First-principles data

Pt substituting for Ni in PdNiZn5 [P4/mmm] (1 in 4) was studied in GGA-PBEsol (remark: doubtful), where its energy of substitution equals -0.58 eV.